Simulation summary

1. C$_{5}$H$_{8}$NO$_{3}$PS [P2$_{1}$/c]: r2SCAN+rVV10 carbon 2p occupation number per atom 2.8, barycentre of the filled part of the C 2p band referenced to the valence band edge E$_{v}$ -5.54 eV, hydrogen 1s occupation number per atom 0.6, barycentre of the filled part of the H 1s band referenced to the valence band edge E$_{v}$ -6.92 eV, phosphorus 3p occupation number per atom 1.3, barycentre of the filled part of the P 3p band referenced to the valence band edge E$_{v}$ -5.75 eV
2. Rb$_{2}$LiAgF$_{6}$ [Fm-3m]: HSE computed lowest direct bandgap 2.77 eV
3. CaMg$_{2}$Bi$_{2}$ [P-3m1]: HSE computed band gap 1.1 eV
4. VAu$_{3}$Al [P-1]: r²SCAN heat of formation -0.3 eV atom⁻¹